Simulation summary

compound; space group; functional; imaginary part of the interband dielectric function at 3 eV; imaginary part of the interband dielectric function at 5 eV
MgNi4Sn3Y2; No. 115; r²SCAN; 10; 8.4